Computed values

At the r2SCAN+rVV10 level, the reaction O-H* + ZrCl4 → O-ZrCl3* + HCl at a full inhibitor layer of (dimethylamino)trimethylsilane (bound by SiMe3(NMe2) + H* → SiC3H9* + C2H7N; 2.8 per nm²), less one molecule per cell, on amorphous SiO2 surface with an OH density of 4.1 nm⁻² (1.45 nm² periodic slab model) (remark: one patch of a glass that a learned potential made; the slab has a lower form) shows a q_B(reacting O, TS) from Bader charge analysis of -1.47 e, a q_B(reacting H, TS) from Bader charge analysis of 0.49 e, a q_B(reacting Zr, TS) from Bader charge analysis of 2.46 e and a q_B(reacting Cl, TS) from Bader charge analysis of -0.54 e.

At the r2SCAN+rVV10 level, the reaction O-H* + RuCp2 → O-Ru(C5H5)* + CpH (RuCp2 = bis(cyclopentadienyl)ruthenium) on amorphous HfO2 surface with an OH density of 6.7 nm⁻² (1.19 nm² periodic slab model) (remark: one patch of a glass that a learned potential made) shows a q_B(reacting O, TS) from Bader charge analysis of -1.32 e, a q_B(reacting H, TS) from Bader charge analysis of 0.16 e and a q_B(reacting Ru, TS) from Bader charge analysis of 0.78 e.

At the r2SCAN+rVV10 level, the reaction AlMe3 → AlMe2* + Me* (AlMe3 = trimethylaluminium) at a full inhibitor layer of bis(dimethylamino)dimethylsilane (bound by SiMe2(NMe2)2 + H* → SiC4H12N* + C2H7N; 1.8 per nm²), less one molecule per cell, on amorphous Al2O3 with 7.2 OH per nm² (1.11 nm² cell) (remark: one patch of a glass that a learned potential made; the slab has a lower form) shows a q_B(reacting O, TS) from Bader charge analysis of -1.72 e and a q_B(reacting C, TS) from Bader charge analysis of -0.72 e.